- Cu2SiO3 (Cmc21): r2SCAN-L mean shielding of ²⁹Si 411 ppm, spread of ²⁹Si's shielding between its sites 0 ppm
- LiGaSiSe₄ (I4̄), (101) surface: r2SCAN+rVV10 (remark: may be polar) surface energy 0.55 J/m²
- Fe₂Al (I4/mmm): r²SCAN largest atomic moment 2.61 μB, magnetisation 1.54 T, size of the spin polarisation at Fermi level 20 %, lead of parallel spins over the best other order 74 meV per magnetic atom
- Hg2In4Sn3 (I4/mmm), (109) surface: r²SCAN work function 3.96 eV
- HfZrN (Cmmm), (010) surface: r²SCAN work function 3.30 eV
- Sm3MgAlS7 (P63): HSE06 (remark: 4f levels left out) calculated band gap 3.46 eV
- Ge₂Br (P3̄m1), (0001) surface: r2SCAN+rVV10 surface energy 0.12 J/m²
- NiCo₂O₄ (Imma): r²SCAN largest atomic moment 2.51 μB, magnetisation 0.35 T, size of the spin polarisation at Fermi level 100 %, lead of parallel spins over the best other order -104 meV per magnetic atom [experiment: NiCo2O4 (spinel, Fd-3m): saturation moment per atom = 0.214 μB (0 K)]